Calculated properties

Calculations on NbZrP (Pnma) with r2SCAN yield a ρ of 6.96 g cm⁻³, a signed distance to the hull of all other phases (positive above) of -85 meV/atom, an E<sub>coh</sub> of 6.36 eV per atom and a DOS(E<sub>F</sub>) of 0.44 per eV per atom.
With r2SCAN, we obtain for Bi<sub>2</sub>Ba<sub>5</sub>O<sub>2</sub> (Pnma) a ρ of 5.81 g cm⁻³, a signed distance to the hull of all other phases (positive above) of 29 meV/atom and an E<sub>coh</sub> of 4.18 eV per atom.
With r2SCAN, we obtain for Ga<sub>2</sub>InAu<sub>2</sub> (P6<sub>3</sub>/mmc) a ρ of 10.67 g cm⁻³, a signed distance to the hull of all other phases (positive above) of -18 meV/atom, an E<sub>coh</sub> of 3.23 eV per atom and a DOS(E<sub>F</sub>) of 0.32 per eV per atom.
Calculations on CaMnSi2O6 (C2/c) with r2SCAN yield a ρ of 3.56 g cm⁻³, a signed distance to the hull of all other phases (positive above) of -1 meV/atom and an E<sub>coh</sub> of 6.11 eV per atom. In the lab, CaMnSi2O6 (C2/c) shows a density of 3.52 g/cm³ (johannsenite).